DFT results

r2SCAN meta-GGA gives Pd9B (space group P-31m) a density of 11.24 g/cc, an energy relative to the most stable decomposition products of 12 meV per atom, a cohesive energy of 4.44 eV atom⁻¹ and a total density of states (TDOS) at E_F of 1.19 per eV per atom.

r2SCAN meta-GGA predicts that cubic Hf16Ni31AgAl16 (space group I-43m, cubic) has a density of 9.73 g/cc, an energy relative to the most stable decomposition products of 31 meV per atom, a cohesive energy of 5.40 eV atom⁻¹ and a total density of states (TDOS) at E_F of 0.69 per eV per atom.